Simulation summary

| Formula | Symmetry | Case | Functional | Remark | Result |
|---|---|---|---|---|---|
| hexagonal GaN | - | cadmium-silicon pair (Cd<sub>Ga</sub>–Si<sub>Ga</sub>), charge 0, C1 symmetry, local vibrational mode: the 6th highest of 10 found about its light atoms, mostly of atoms other than the defect's Si, in a phonon gap | DFT (r2SCAN) | its lab check passed, but had no case like this; the defect has a further local mode, which wasn't calculated | harmonic frequency 516 cm⁻¹ |
| polar orthorhombic (Pca21) ZrO2 with Mg on 6.25% of the cation sites and Ta on 12.5% of the cation sites | - | stress-free, one quasi-random Zr26Ta4Mg2O64 cell, uniform polarization reversal with oxygen crossing the cation planes, through Pbcm | DFT (LDA) | not checked against measurements | barrier height for polarization switching 137.9 meV per formula unit; energy difference between the reversed and initial states at fixed dopant positions 4.5 meV per formula unit; half the switched polarization along c 68.3 μC cm⁻² |
| bare Cu(111) | - | O atom (bonded to H and C, and to Cu of the surface) of intact adsorbed tBuOH, coverage 1.14 per nm² | PBEsol ΔSCF on r2SCAN+rVV10 geometries | its lab check passed, but had no case like this | O 1s BE (vs. E<sub>F</sub>, one-point calibration to experiment) 532.66 eV |
| monoclinic HfO<sub>2</sub> | - | tin-titanium pair (Sn<sub>Hf</sub>–Ti<sub>Hf</sub>), charge +1, spin 1/2, about C1 symmetry, nucleus: Ti with 7 O at 1.89 to 2.24 Å, part of the defect, 2.06 Å from the atom with the most spin | r2SCAN on HSE06 geometries | transition-metal guests' couplings missed their lab check; much of the isotropic part may be the PAW potential's error; the orbital term is left out, and may be large; in a test radical the isotropic part was over 25% off the all-electron value | ⁴⁷Ti isotropic hyperfine coupling constant 5.18 MHz |
| the intermediate in the aqueous cleavage of the Ga-O bond of Ga(OH)2(H2O)-OSn(OH)3 (a cluster model of an oxide of In, Ga, Zn or Sn, such as IGZO or ITO) by HF with H3O⁺ | - | 3 further explicit waters, etchant at 1 mol/L, its parts already together, a path on which the metal first binds the new group; at this point: with the bond whole and a new group other than water on the metal | B3LYP-D4/C-PCM | - | angle subtended at the central atom by the added group and the leaving group 173 ° |
| ordered In<sub>0.25</sub>Al<sub>0.75</sub>P | P-43m | bismuth substituting for indium, an ordered alloy | DD-RSH-CAM | - | emission FWHM at 300 K for hole capture in charge state 0 0.24 eV |
| the reactant complex of the gas-phase ligand exchange TaH2F3 + SiH4 → TaH3F2 + SiH3F | - | singlet | PW6B95-D3(BJ)//ωB97X-D3(BJ) | not checked against measurements | H<sub>rel</sub> (298 K, separated reactants as zero) -33.0 kJ mol⁻¹ |
| tetragonal TiSrO<sub>3</sub> | - | cobalt substituting for titanium, charge +1, spin 1, about C1 symmetry, nucleus: O with 1 Co at 1.75 Å, 1 Ti at 2.27 Å and 4 Sr at 2.66 to 2.83 Å, 1.75 Å from the atom with the most spin | hybrid DFT (HSE06) | a lower, rearranged state exists; some of the distortion may be the host's own | p-projected spin magnetization within the atom's PAW sphere 0.225 electrons |
| m-phase Hf<sub>0.5</sub>Zr<sub>0.5</sub>O<sub>2</sub> (P21/c) containing yttrium at 6.25% and tungsten at 3.12% of all cations | - | stress-free, one quasi-random Zr15Hf14Y2WO64 cell | DFT (PBEsol) | not checked against measurements | smallest of the three pseudocubic lattice parameters 5.126 Å; intermediate pseudocubic lattice parameter 5.204 Å; longest pseudocubic lattice parameter 5.293 Å |
| α-Al<sub>2</sub>O<sub>3</sub>(1-102) covered by 8.2 terminal F and 8.2 bridging F atoms per nm² | - | etch step *AlF + *O + HF(g) + H2O(g) → *AlF-F + *O-H + H2O(g), where F is shared with Al (HF splitting its H-F bond over AlF and O, with H2O as the proton's relay), at a site with one Al that starts bonded to O at 1.83, O at 1.85, O at 1.88, O at 1.94, O at 2.00 and F at 1.93 Å, 1.22 nm² cell | r2SCAN+rVV10 | the surface is metastable, as it has a lower form | calculated electronic band gap of the thin slab prior to the step, with surface states included 6.23 eV |
| ordered Hf<sub>0.5</sub>Zr<sub>0.5</sub>O<sub>2</sub> | P2<sub>1</sub> | platinum substituting for zirconium, an ordered alloy | hybrid DFT (HSE06) | - | minimum stable charge q<sub>min</sub> -4 e |
| Si<sub>2</sub>N<sub>2</sub>O | Cmc2<sub>1</sub> | manganese substituting for silicon, charge +1, spin 1, about C1 symmetry, nucleus: Si with 1 O at 1.61 Å and 3 N at 1.71 to 1.77 Å, 3.07 Å from the atom with the most spin, mean of 2 alike | PBEsol on HSE06 geometries | - | atomic spin population (Voronoi partitioning) 0.012 electrons |
| gaseous TaCl4(dmp) | - | name: tetrachloro(3-dimethylaminopropyl)tantalum | G0W0@ωB97X-D3(BJ)//ωB97X-D3(BJ) | not checked against measurements | ionisation energy of occupied level 1, counted from the highest, degenerate levels grouped 9.6 eV; ionisation energy of occupied level 2, counted from the highest, degenerate levels grouped 10.7 eV; ionisation energy of occupied level 3, counted from the highest, degenerate levels grouped 10.9 eV; ionisation energy of occupied level 4, counted from the highest, degenerate levels grouped 10.9 eV; ionisation energy of occupied level 5, counted from the highest, degenerate levels grouped 11.2 eV; ionisation energy of occupied level 6, counted from the highest, degenerate levels grouped 11.6 eV |
| gaseous SeH(NHtBu)⁺ | - | doublet, cation of: (tert-butylamido)hydridoselenium | ωB97X-D3(BJ) | the ion is at best metastable | Se partial atomic charge (Hirshfeld) 0.43 e; net Hirshfeld charge on the single-atom hydrogen ligand of the central selenium 0.10 e; Hirshfeld charge of the NHtBu ligand 0.46 e; spin population (Hirshfeld) of the selenium atom 0.46; spin population (Hirshfeld) of the terminal hydrogen attached to the central selenium 0.01; Hirshfeld α−β population summed over the NHtBu ligand 0.53 |
| non-crystalline Ga-Zn oxide of metal composition Ga:Zn = 1:2 | - | Ga atom (bonded to 4 O at 1.83 to 1.93 Å), defect-free, quenched sample 7 | LAK on r2SCAN geometries | such values missed their lab check; a learned potential made the glass | C_Q (e²qQ/h) of ⁷¹Ga 11.6 MHz |
| reaction Ru(CH2CHCHCH2)(PhEt)* + O* → Ru(CH2CHCHCH)(PhEt)* + OH* on Ru(10-15) precovered with 5.9 O per nm² | - | 1.69 nm² cell, PhEt: ethylbenzene | harmonic transition-state theory on RPBE//rev-vdW-DF2 | the layer rearranges into a higher form than its reference, and a lower one may exist; the search may have missed a lower arrangement of the layer; may be too fast, as any rise to the separated fragments isn't counted | log₁₀(k<sub>1</sub>/s⁻¹), forward step, per site with θ = 1 for each adsorbed reactant, T = 200 °C -2.9; log₁₀(k<sub>1</sub>/s⁻¹), forward step, per site with θ = 1 for each adsorbed reactant, T = 300 °C -0.2; log₁₀(k<sub>1</sub>/s⁻¹), forward step, per site with θ = 1 for each adsorbed reactant, T = 400 °C 1.7 |
| surface reaction IrF<sub>6</sub>(ads) + Zn(ads) → IrF<sub>5</sub>(ads) + ZnF(ads) on Ir(111) bearing 15.5 preadsorbed Zn per nm² | - | 1.03 nm² cell | rev-vdW-DF2 | this method missed its lab check on clean surfaces' barriers; the path may rise further; a lower minimum lies just before the saddle; only an estimate, as no saddle converged; further bonds break past the saddle; the top lies below the separated reactants or products | reaction barrier referenced to the separately adsorbed reactants -0.17 eV |
| (001)-oriented SrRuO<sub>3</sub>/P4mm-PbTiO<sub>3</sub>/SrRuO<sub>3</sub> heterostructure with RuO<sub>2</sub>-terminated electrodes under short-circuit boundary conditions | - | 17 cation planes thick, ending in PbO, cubic perovskite SrRuO3 strained to fit the film, abrupt single-domain model, with Ca in place of all the outermost cations at its top interface, polarized away from the top interface | PBEsol on r2SCAN+rVV10 geometries | not checked against measurements; sensitive to spin; a band edge is near the Fermi level in r2SCAN+rVV10, so carriers may spill into the film; a band edge is near the Fermi level in r2SCAN+rVV10, so carriers may spill into the film in the reference capacitor | change in electron barrier height at the top interface relative to the stoichiometric interface 0.14 eV |
| Ca at the Cu(111)/TiN(111) coincidence interface with N-terminated TiN | - | one solute atom per 0.66 nm², matched at 4:3 surface cells, rotated by 30°, TiN strained by -2.4% and -2.4% | DFT (PBEsol) | the same calculation in r2SCAN missed its lab check; an idealized interface, with no sites tried inside the TiN; may depend strongly on the coverage; the two sides sheared, so it depends on the coverage | effect of solute on work of separation, per solute atom, Rice-Wang (positive = cohesion-enhancing, negative = embrittling), TiN-side fracture surface carrying the solute -4.01 eV |
| the reaction HfH(cyclo[CCHCHCHCH])Cp(NH)* → Hf(cyclo[CCHCHCHCH])Cp(NH)* + H* on Hf/N-terminated HfN(100) | - | - | rev-vdW-DF2 | this method puts whole depositions too far uphill | reaction energy with each species adsorbed separately 0.41 eV |
| zirconium silicide (ZrSi<sub>2</sub>) | Cmcm | sodium diffusion via vacancies, on Si's site, paired with a vacancy of Si, axes c < a < b, rich limits set by the pure elements or spontaneous vacancies, ignoring other compounds | PBEsol on r2SCAN geometries | the same calculation in r2SCAN missed its lab check; diffusion in real samples may be far faster | activation energy of diffusion with equilibrium vacancies, Zr-rich 1.21 eV; activation energy of diffusion with equilibrium vacancies, Si-rich 2.35 eV |
| TaC/ZnO/TaC stack in short circuit ((0001)-oriented wurtzite film, Ta-terminated (111) electrodes) | - | 8 cation planes thick, rock-salt TaC strained to fit the film, single domain, planes counted from the interface that the polarization points away from | r2SCAN+rVV10 | not checked against measurements; an interface reacted | DOS(E<sub>F</sub>) of cation plane 1 0.072 per eV per cation; DOS(E<sub>F</sub>) of cation plane 2 0.041 per eV per cation; DOS(E<sub>F</sub>) of cation plane 3 0.026 per eV per cation; DOS(E<sub>F</sub>) of cation plane 4 0.014 per eV per cation; DOS(E<sub>F</sub>) of cation plane 5 0.0068 per eV per cation; DOS(E<sub>F</sub>) of cation plane 6 0.010 per eV per cation |
| non-crystalline In-Zn oxide of metal composition In:Zn = 1:3 | - | O atom (bonded to 2 In and 2 Zn; 3.84 Å from the defect) at interstitial H (charge -1; as a hydroxyl; nearest metals Zn at 2.2 Å, Zn at 2.4 Å, Zn at 2.5 Å, Zn at 2.5 Å and Zn at 2.6 Å) | HSE06 on r2SCAN geometries | such values missed their lab check; a learned potential made the glass; it may ionize in a larger cell; metals trap two of the electrons, and in HSE06 such forms are almost never as stable as charge +1 | ¹⁷O C_Q -1.92 MHz |
| am-InGaZnO<sub>4</sub> | - | In atom (bonded to 4 O and 1 H; to 5 O without the defect; 1.67 Å from the defect) at an O vacancy holding one H (charge -1; as H on metal; the missing O was bonded to 3 In and 1 Zn; nearest metals In at 1.7 Å, Zn at 1.7 Å, In at 2.1 Å, In at 2.5 Å and Ga at 3.6 Å) | DFT (r2SCAN) | such values missed their lab check, which had only other elements; a learned potential made the glass; it may ionize in a larger cell; metals trap two of the electrons, and in HSE06 such forms are almost never as stable as charge +1 | C_Q (e²qQ/h) of ¹¹⁵In -187 MHz; electric field gradient asymmetry parameter 0.86 |